DFT results

hexagonal ZrO, +1.6% strain applied along the [1-100] axis by r2SCAN meta-GGA => frequency of the lowest Γ-point optical mode (negative values denote imaginary frequencies) 189.2 1/cm
cadmium mercury zinc selenide (CdHgZn2Se4) in No. 156, strained +4.5% in shear between [11-20] and [1-100] by HSE06 hybrid DFT => frequency of the lowest Γ-point optical mode (negative values denote imaginary frequencies) 24.39 1/cm
cadmium lanthanum oxide (CdLa3O) in No. 221, -1% strain applied along the [110] axis by DFT (PBEsol) => frequency of the lowest Γ-point optical mode (negative values denote imaginary frequencies) 68.18 1/cm
ScPdPtSn in F-43m by DFT (PBEsol) => frequency of the lowest Γ-point optical mode (negative values denote imaginary frequencies) 62.43 1/cm
MgInZr8Ag2 intermetallic in No. 139, lattice fixed to that of MgInZr8Cu2 by MACE-MPA-0 (machine-learned potential) => frequency of the lowest Γ-point optical mode (negative values denote imaginary frequencies) 72.01 1/cm
ZnAlNO in Pmc21 by DFT (PBEsol) => frequency of the lowest Γ-point optical mode (negative values denote imaginary frequencies) 103.1 1/cm, mean electronic dielectric constant ε_∞ 4.580, long-wavelength refractive index n_∞ averaged over polarisation directions 2.140
SnPtS2Se2 in No. 12, +1.6% strain along [001], no Poisson relaxation by r2SCAN+D3(BJ) => frequency of the lowest Γ-point optical mode (negative values denote imaginary frequencies) 87.53 1/cm
beryllium selenide (BeSe) in No. 129, +1% strain applied along the [100] axis by DFT-LDA => frequency of the lowest Γ-point optical mode (negative values denote imaginary frequencies) 130.3 1/cm
PdAu7 intermetallic in No. 225 by HISS => frequency of the lowest Γ-point optical mode (negative values denote imaginary frequencies) 60.78 1/cm
cubic Laves phase TaCr2, +2% strain applied along the [111] axis by DFT (PBEsol) => frequency of the lowest Γ-point optical mode (negative values denote imaginary frequencies) 146.8 1/cm
tetradymite-type Bi2Se2Te, strained +2.4% in shear between [1-100] and [11-20] by GFN1-xTB (tight binding) => frequency of the lowest Γ-point optical mode (negative values denote imaginary frequencies) 50.79 1/cm
Ag2TeF6 in No. 162 by r2SCAN meta-GGA (remark: doubtful: it relaxed to a cell whose proportions differ from the given one's by over 8%) => frequency of the lowest Γ-point optical mode (negative values denote imaginary frequencies) -135.4 1/cm